r²SCAN+rVV10 gives InPt<sub>5</sub>Ba<sub>12</sub> [C2/m, no. 12] an average atomic basin volume of barium from Bader analysis of 46.3 Å^3, an average atomic basin volume of platinum from Bader analysis of 43.8 Å^3 and an average atomic basin volume of indium from Bader analysis of 64.3 Å^3.
r²SCAN+U predicts that SrPb2CrF8 [P-1] has a m(Cr) of 3.06 μB.
r²SCAN+U gives Fe<sub>2</sub>Ra<sub>3</sub>O<sub>8</sub> [R-3m, no. 166] a cell volume per atom of 16.6 Å³ per atom.
r2SCAN predicts that AcBiCd2O6 [R3] has a CBM effective mass of 0.30 mₑ.
r2SCAN predicts that Zr<sub>4</sub>SbAs<sub>2</sub>P [P-6m2, no. 187] has an interband part of Im ε(ω) at a photon energy of 0.5 eV of 57, an interband part of Im ε(ω) at a photon energy of 0.75 eV of 43, an interband part of Im ε(ω) at a photon energy of 1 eV of 37, an interband part of Im ε(ω) at a photon energy of 1.25 eV of 31, an interband part of Im ε(ω) at a photon energy of 1.5 eV of 27 and an interband part of Im ε(ω) at a photon energy of 2 eV of 17.
r2SCAN gives GaPt<sub>6</sub>Ge [I-42m, no. 121] a ρ of 18 g/cc.
r2SCAN predicts that SnAgBa [Imm2, no. 44] (remark: metallic, and in good metals electrons carry most of the heat) has a ratio of bulk to shear moduli (K/G) of 1.70, a longitudinal acoustic velocity of 3.30 km s⁻¹, a sound velocity v<sub>T</sub> (shear mode) of 1.89 km s⁻¹, a mean sound velocity v<sub>m</sub> of 2.10 km s⁻¹, a Debye characteristic temperature of 201 K and a κ<sub>ph</sub>,min of 0.41 W/m·K.
r2SCAN predicts that CrTaGe [Pnma, no. 62] has a nearest-neighbour bond length d(Cr–Ge) of 2.47 Å and a nearest-neighbour bond length d(Ta–Ge) of 2.65 Å.